{"compound": "(110) surface of molybdenum with a 2×1 superstructure of oxygen in threefold hollows at half-monolayer coverage", "system": "surface O atom (bonded to 3 Mo, and to Ga of the adsorbate; 0.2 Å above the adsorbate-free surface's top heavy atom; one of 2 alike) beside reacted GaEt3 (split into C4H10Ga (on O) and C2H5 (on Mo)), coverage 0.89 per nm²", "method": "r2SCAN ΔSCF on r2SCAN+rVV10 geometries", "remark": "its lab check passed, but had no case like this; other products may be lower", "O 1s core-level binding energy relative to EF (calibrated against one experimental peak) [eV]": 530.62}
{"compound": "aqueous reaction of H3PO4 with B(OH)2-OSi(OH)3 (a model cluster for borosilicate glass) that breaks the B–O bond", "system": "2 further explicit waters, etchant at 1 mol/L, associative path", "method": "LC-ωPBE-D3(BJ)/SMD//B3LYP-D4", "remark": "this method missed its lab check; in ωB97M-V/SMD it lies below a neighboring minimum, so is no barrier from that side", "G_rel of the 2nd TS (H transfer, 25 °C, reference: reactants at infinite separation) [kJ/mol]": 39.1}
{"compound": "acac_ad + H2O_ad → Hacac_ad + OH_ad on the (111) surface of Ir", "system": "Hacac: acetylacetone (enol), acac: acetylacetonate", "method": "harmonic transition-state theory on optB88-vdW//rev-vdW-DF2", "remark": "the same calculation in rev-vdW-DF2 missed its lab check on barriers", "200 °C forward rate constant per site at unit coverages, log10(k/s⁻¹)": 7.9, "300 °C forward rate constant per site at unit coverages, log10(k/s⁻¹)": 8.6, "400 °C forward rate constant per site at unit coverages, log10(k/s⁻¹)": 9.1}
{"compound": "SiCl3OCH3(ads) on NbSi2(10-12) with Si termination", "method": "rev-vdW-DF2", "d(C–H) in the adsorbate [Å]": 1.10, "d(C–O) in the adsorbate [Å]": 1.44, "d(O–Si) in the adsorbate [Å]": 1.63, "maximum Si-Cl bond length within the adsorbate [Å]": 2.05}
{"compound": "monoclinic ZrO2", "system": "(N_O + H_i) complex, charge +1, spin 1/2, on the O site with 3 Zr at a mean 2.09 Å, about C1 symmetry, nucleus: N with 1 H at 1.03 Å and 3 Zr at 2.21 to 2.37 Å, part of the defect and with the most spin", "method": "PBEsol on HSE06 geometries", "remark": "this charge is never the stable one", "¹⁴N Fermi contact hyperfine constant [MHz]": 16.7, "¹⁴N anisotropic hyperfine constant b (A∥ = a + 2b) [MHz]": 31.9, "¹⁴N nuclear quadrupole coupling constant [MHz]": 4.00, "net spin within the atom's Voronoi cell [electrons]": 0.630}
{"compound": "Si(100) (2×1) surface with two H per dimer, one on each dimer atom", "system": "reaction Si-H* + AlMe2(OiPr) → Si-AlMe(OiPr)* + CH4 (ligand exchange on a hydrogen-ended surface), 1.18 nm² cell", "method": "transition-state theory on rev-vdW-DF2//r2SCAN+rVV10", "remark": "not checked against measurements", "log10[k(100 °C)/s⁻¹], starting from the adsorbed state": -1.4, "log10[k(200 °C)/s⁻¹], starting from the adsorbed state": 1.6, "log10[k(300 °C)/s⁻¹], starting from the adsorbed state": 3.5, "log10[k(400 °C)/s⁻¹], starting from the adsorbed state": 4.9}
{"compound": "HNMe2 adsorbed on bare monoclinic HfO2(-111)", "system": "coverage 0.76 per nm², intact", "method": "RPA+rSE@PBEsol//r2SCAN+rVV10", "remark": "not checked against measurements", "adsorption energy E_ads (negative = exothermic) [eV]": -1.72}
{"compound": "Gd,Ce-codoped polar orthorhombic (Pca2_1) Hf0.5Zr0.5O2 with Gd on 6.25% and Ce on 3.12% of the cation sites and compensating vacancies on 1.56% of the O sites", "system": "stress-free, one quasi-random Zr15Hf14Gd2CeO63 cell", "method": "HSE", "remark": "not checked against measurements; 4f levels left out", "calculated E_gap (counting any defect levels) [eV]": 3.77}
{"compound": "N_O in low-density a-InGaZnO4 (5.24 g/cm³)", "system": "at an O site originally bonded to Ga at 1.80 Å, Ga at 1.87 Å, Zn at 1.95 Å, Fermi level at the conduction band minimum, against ½N2 and ½O2", "method": "HSE", "remark": "a learned potential made the glass; not checked against measurements, and a related check on crystals missed; one site in one model", "defect formation energy E^f[X^q] for q = +1 [eV]": 6.06, "defect formation energy E^f[X^q] for q = -1 [eV]": 4.07}
{"compound": "the reaction CH3NH2* → CH2NH2* + H* on Ru(0001)", "method": "harmonic transition-state theory on rev-vdW-DF2", "remark": "this method missed its lab check on barriers", "log10 of the forward rate coefficient in s⁻¹ at 200 °C": 6.4, "log10 of the forward rate coefficient in s⁻¹ at 300 °C": 7.4, "log10 of the forward rate coefficient in s⁻¹ at 400 °C": 8.1, "log10 kb (s⁻¹ per site, unit coverages) at 300 °C": 5.2, "log10 of the reaction probability per gas-surface collision at 300 °C": 0.0}
{"compound": "isolated neutral Li–Na diatomic system", "system": "lowest electronic state found, relative to the separate atoms", "method": "scalar-relativistic r2SCAN", "remark": "not checked against measurements", "E_int at R = 0.6 Å [eV]": 78.71, "E_int at R = 0.7 Å [eV]": 47.64, "E_int at R = 0.8 Å [eV]": 29.27, "E_int at R = 0.9 Å [eV]": 18.46, "E_int at R = 1 Å [eV]": 12.05, "E_int at R = 1.1 Å [eV]": 8.182}
{"compound": "Co(0001) (clean surface)", "system": "bis(cyclopentadienyl)cobalt adsorbed on a full inhibitor layer of (dimethylamino)trimethylsilane (bound by SiMe3(NMe2) → SiC5H14N* + ½ H2; 2.0 per nm²), 1.47 nm² cell", "method": "transition-state theory on r2SCAN+rVV10", "remark": "not checked against measurements; with estimated vibrations", "Arrhenius desorption activation energy of the intact molecule at 250 °C [eV]": 0.60, "log10(A_des / s⁻¹) for molecular desorption at 250 °C": 16.5, "lg(k_des/s⁻¹), molecular desorption, T = 150 °C": 9.3, "lg(k_des/s⁻¹), molecular desorption, T = 250 °C": 10.7, "lg(k_des/s⁻¹), molecular desorption, T = 350 °C": 11.6}